Computed values

formula & case & method & remark & local spin population from Voronoi analysis [electrons] \\
\hline
m-HfO₂ & Al–Sc complex (Al_Hf–Sc_Hf), charge -1, spin 1/2, about C1 symmetry, nucleus: Hf with 7 O at 2.03 to 2.28 Å, 3.68 Å from the atom with the most spin & r2SCAN on HSE06 geometries & this charge is never the stable one & 0.001 \\
4H-SiC & B–Mg complex (B_Si–Mg_Si), 4H polytype, charge +1, spin 1, on the quasi-cubic site of Si and the quasi-cubic site of Si, about C1 symmetry, nucleus: Mg with 4 C at 2.15 to 2.29 Å, part of the defect, 2.15 Å from the atom with the most spin & PBEsol on HSE06 geometries & - & 0.077 \\